Simulation summary

With rev-vdW-DF2, we obtain for TaBr₅ adsorbed on Si-terminated TaSi₂(101̄2) with 11.8 × 10¹⁴ atoms/cm² of predeposited Si (periodic surface cell of 1.53 square nanometres) a nearest surface Si distance from adsorbate Ta of 2.60 Å, a nearest surface Si distance from adsorbate Br of 2.41 Å and a d_max(Ta-Br) within the adsorbate of 2.82 Å.